Formula; Space group; Case; Method; Remark; Result
hexagonal Ti5Si3; P63/mcm; Al diffusion via vacancies, substitutional on the Ti site, paired with V_Ti; r²SCAN; -; "μ(Al) at the transition state 0.01 Bohr magnetons; transition-state relaxation volume 0.4 Å^3; minimum Al-Ti distance at the transition state 2.56 angstrom; minimum Al-Si distance at the transition state 2.63 angstrom"
the reaction cyclo[C(CH2CH3)(SiI)CHCHCHCH]* → (EtCp)* + SiI* on Ni-terminated δ-Ni2Si(100) (axes b < a < c); -; -; RPBE//rev-vdW-DF2; only an estimate, as no saddle converged; activation barrier relative to the adsorbed reactant 0.63 eV
AlN; -; interstitial Zr diffusion, path: the lowest for long-range travel within one plane, charge +2; r²SCAN; not checked against measurements; "lowest eigenvalue of the saddle-point elastic dipole tensor relative to the orientation-averaged ground state (positive for lattice expansion) -8.1 eV; intermediate principal value of the saddle-point elastic dipole tensor relative to the orientation-averaged ground state (positive = expansive) -4.2 eV; largest principal value of the saddle-point elastic dipole tensor relative to the orientationally averaged ground-state dipole tensor (positive for lattice expansion) 2.1 eV"
Σ = 13 (510)[001] symmetrical tilt grain boundary decorated with silver in face-centred cubic Cu; -; sitting substitutionally on Cu positions, solute excess counted as 1.02 solute atoms per nm²; LAK + Landauer transport; "the same calculation in r2SCAN missed its lab check on pure metals' clean boundaries; may not be converged"; "ΔγGB (specific resistance change from the clean GB) 0.009 fΩ m²; area-normalized resistance 0.124 fΩ m²; 1 − T̄ (T̄ = mean electron transmission probability) 12.3 %; ballistic Landauer conductance per unit area 0.9877 ×10¹⁵ S/m²"